- Y-doped tetragonal (P42/nmc) ZrO$_2$ with Y on 12.5% of cation sites and compensating vacancies on 3.12% of O sites, in-plane lattice fixed to the polar phase's (111) plane at -2% biaxial strain, most stable orientation of this phase, one Zr$_{28}$Y$_4$O$_{62}$ special quasirandom structure: HSE06 on r2SCAN+rVV10 geometries (remark: the same calculation in r2SCAN+rVV10 missed its lab check) energy relative to the antipolar Pbca film -41.6 meV per formula unit